DFT results

Crystal	Case	Functional	Remark	Binding energy Eb of the silicon 2p3/2 level with respect to the vacuum level of the surface without adsorbates (calibrated to one measured line) [eV]
bare GaAs(110)	Si atom (in H2ISi; bonded to 2 H and I, and to As of the surface) of reacted SiH2I2 (split into H2ISi (on As) and I (on Ga)), coverage 0.74 per nm²	HSE06 ΔSCF on r²SCAN+rVV10 geometries	its lab check passed, but had no case like this; other products may be lower	106.22